Computed values

Compound	Space group	Case	Functional	Calculated smallest valence-to-conduction band gap at the same k-point [eV]
monoclinic Zn$_3$HgCdTe$_5$	Cm	+3% strain along [001], no Poisson relaxation	PBE+D4	0.377